Simulation summary

Rh2PdSn (P4/mmm, No. 123)
functional: r2SCAN meta-GGA
free-carrier plasma frequency: 5.03 eV
v_F,rms: 4.20 ×10⁵ m/s
electrical resistivity times electron MFP: 8.73 ×10⁻¹⁶ Ω m²
ħω_p,min: 4.69 eV
maximum plasma frequency: 5.65 eV
resistivity scaling figure of merit ρλ for the best axis: 7.54 ×10⁻¹⁶ Ω m²